Calculated properties

Formula	System	Functional	Remark	Electron energy at the peak of the ionization cross section [eV]
gaseous SiF3(NH3)	name: amminetrifluorosilicon	binary-encounter-Bethe (BEB) theory on G0W0 levels//ωB97X-D3(BJ)	not checked against measurements	98
gaseous B(NCO)3	name: tris(isocyanato)borane	binary-encounter-Bethe (BEB) theory on G0W0 levels//ωB97X-D3(BJ)	not checked against measurements	92
gaseous GeOI2	name: diiodooxogermanium	binary-encounter-Bethe (BEB) theory on G0W0 levels//ωB97X-D3(BJ)	not checked against measurements	62
gaseous AlMe(SMe)	name: (methanethiolato)(methyl)aluminium	binary-encounter-Bethe (BEB) theory on G0W0 levels//ωB97X-D3(BJ)	not checked against measurements	60